{"compound": "ferroelectric Pca2_1 Hf0.5Zr0.5O2(001) film sandwiched between Mo(110) electrodes under short-circuit conditions", "system": "8 cation planes thick, ordered alloy, bcc Mo strained to fit the film, abrupt single-domain model, polarization counted from cubic fluorite, with Al in place of all the outermost cations and 1/2 O removed for each outermost cation at its top interface, at the bottom electrode", "method": "TASK on r2SCAN+rVV10 geometries", "remark": "the same calculation in r2SCAN+rVV10 missed its lab check; includes any change in the interface's bonding", "electron barrier change ΔΦn upon polarization switching (away from the electrode minus toward it) [eV]": -0.04}
{"compound": "ferroelectric Pca2_1 ZrO2(001) film sandwiched between Mo(110) electrodes under short-circuit conditions", "system": "8 cation planes thick, bcc Mo strained to fit the film, abrupt single-domain model, polarization counted from cubic fluorite, with 1/2 H added for each outermost cation at its top interface, at the bottom electrode", "method": "r2SCAN+rVV10", "remark": "this method missed its lab check; includes any change in the interface's bonding", "electron barrier change ΔΦn upon polarization switching (away from the electrode minus toward it) [eV]": 0.02, "effective electrode screening length (λ_eff) [Å]": 0.002}
{"compound": "FE ZrO2(001) (Pca2_1) between Ni-terminated NiSi2(001) plates with no voltage across them", "system": "thickness = 8 cation planes, misfit strain applied to the fluorite-type NiSi2 electrodes, abrupt interfaces and a single domain assumed, polarization w.r.t. nonpolar cubic fluorite", "method": "LDA on r2SCAN+rVV10 geometries", "remark": "the same calculation in r2SCAN+rVV10 missed its lab check; the electrode is strained by up to 5.8%; includes any change in the interface's bonding", "electron barrier change ΔΦn upon polarization switching (away from the electrode minus toward it) [eV]": -0.58}
{"compound": "wurtzite Al0.75Y0.25N(0001) film sandwiched between two Mo(110) electrodes under short-circuit boundary conditions", "system": "8 cation layers, ordered zigzag-chain alloy, bcc Mo electrodes lattice-matched to the film, monodomain", "method": "RPBE on r2SCAN+rVV10 geometries", "remark": "the same calculation in r2SCAN+rVV10 missed its lab check; the electrode is strained by up to 5.1%; an interface reacted; includes any change in the interface's bonding", "electron barrier change ΔΦn upon polarization switching (away from the electrode minus toward it) [eV]": -0.70}
{"compound": "ferroelectric Pca2_1 Hf0.5Zr0.5O2(111) film sandwiched between Ru(0001) electrodes under short-circuit conditions", "system": "6 cation planes thick, ordered alloy, hcp Ru strained to fit the film, abrupt single-domain model, polarization counted from cubic fluorite, with V in place of all the outermost cations and 1/2 O added for each outermost cation at its top interface, at the top electrode", "method": "LDA on r2SCAN+rVV10 geometries", "remark": "the same calculation in r2SCAN+rVV10 missed its lab check; sensitive to spin; includes any change in the interface's bonding", "electron barrier change ΔΦn upon polarization switching (away from the electrode minus toward it) [eV]": -0.55}
{"compound": "a shorted capacitor of polar (Pca21) HfO2 (001) between Ti-ended TiN(111) electrodes", "system": "8 cation planes thick, rock-salt TiN strained to fit the film, abrupt single-domain model, polarization counted from cubic fluorite, with 1/2 O removed and 1/2 F added for each outermost cation at its top interface, at the top electrode", "method": "r2SCAN+rVV10", "remark": "this method missed its lab check; includes any change in the interface's bonding", "electron barrier change ΔΦn upon polarization switching (away from the electrode minus toward it) [eV]": 0.37, "effective electrode screening length (λ_eff) [Å]": 0.030}
{"compound": "FE Hf0.5Zr0.5O2(001) (Pca2_1) between Si-terminated CoSi2(001) plates with no voltage across them", "system": "thickness 12 cation planes, ordered alloy, CoSi2 (fluorite structure) strained to the film, abrupt single-domain model, P relative to cubic fluorite", "method": "PBEsol with a finer k-mesh on r2SCAN+rVV10 geometries", "remark": "the same calculation in r2SCAN+rVV10 missed its lab check; the electrode is strained by up to 5.1%; includes any change in the interface's bonding", "electron barrier change ΔΦn upon polarization switching (away from the electrode minus toward it) [eV]": -0.04}
{"compound": "a shorted capacitor of tetragonal (P4mm) PbZr0.5Ti0.5O3 (001) between Rh-ended RhAl(001) electrodes", "system": "17 cation planes thick, ending in PbO, ordered alloy, CsCl-type RhAl strained to fit the film, abrupt single-domain model", "method": "PBEsol with a finer k-mesh on r2SCAN+rVV10 geometries", "remark": "the same calculation in r2SCAN+rVV10 missed its lab check; the electrode is strained by up to 5.2%; includes any change in the interface's bonding", "electron barrier change ΔΦn upon polarization switching (away from the electrode minus toward it) [eV]": 0.46}
{"compound": "a shorted capacitor of polar (Pca21) ZrO2 (001) between Ti-ended TiN(111) electrodes", "system": "8 cation planes thick, rock-salt TiN strained to fit the film, abrupt single-domain model, polarization counted from cubic fluorite, with 1/2 O added and 1/2 H added for each outermost cation at its top interface, at the top electrode", "method": "TASK on r2SCAN+rVV10 geometries", "remark": "the same calculation in r2SCAN+rVV10 missed its lab check; a band edge is near the Fermi level in r2SCAN+rVV10, so carriers may spill into the film; electrons in the film probably pin an interface's barrier; includes any change in the interface's bonding", "electron barrier change ΔΦn upon polarization switching (away from the electrode minus toward it) [eV]": 0.17}
{"compound": "shorted metal-ferroelectric-metal structure of Pca2_1 Hf0.5Zr0.5O2(001) with O-terminated RuO2(100) as top and bottom electrodes", "system": "10 cation planes thick, ordered alloy, rutile RuO2 strained to fit the film, abrupt single-domain model, polarization counted from cubic fluorite", "method": "RPBE on r2SCAN+rVV10 geometries", "remark": "the same calculation in r2SCAN+rVV10 missed its lab check; sensitive to spin; includes any change in the interface's bonding", "electron barrier change ΔΦn upon polarization switching (away from the electrode minus toward it) [eV]": 1.48}
{"compound": "a shorted capacitor of wurtzite Al0.75Y0.25N (0001) between Zr-ended ZrB2(0001) electrodes", "system": "8 cation planes thick, ordered alloy with zigzag chains of the rarer cation, AlB2-type ZrB2 strained to fit the film, abrupt single-domain model", "method": "TASK on r2SCAN+rVV10 geometries", "remark": "the same calculation in r2SCAN+rVV10 missed its lab check; the electrode is strained by up to 5.6%; carriers spilled into the film in r2SCAN+rVV10, so barriers and fields reflect a pinned band edge, not the interface; includes any change in the interface's bonding", "electron barrier change ΔΦn upon polarization switching (away from the electrode minus toward it) [eV]": -2.57}
{"compound": "a shorted capacitor of polar (Pca21) Hf0.5Zr0.5O2 (001) between TiC(110) electrodes", "system": "8 cation planes thick, ordered alloy, rock-salt TiC strained to fit the film, single domain, polarization counted from cubic fluorite", "method": "PBEsol with a finer k-mesh on r2SCAN+rVV10 geometries", "remark": "the same calculation in r2SCAN+rVV10 missed its lab check; an electrode reconstructed; an interface reacted; includes any change in the interface's bonding", "electron barrier change ΔΦn upon polarization switching (away from the electrode minus toward it) [eV]": 0.51}